| crystal | space group | system | theory | strain energy [meV atom⁻¹] | avg. in-plane stress (+ = tension) [GPa] |
|---|---|---|---|---|---|
| tetragonal Na₂Zn₂SiSe | P4mm, No. 99 | (001) in-plane biaxial strain of -1.5% | PET-OMAD-S (machine-learned potential) | 2.141 | -1.230 |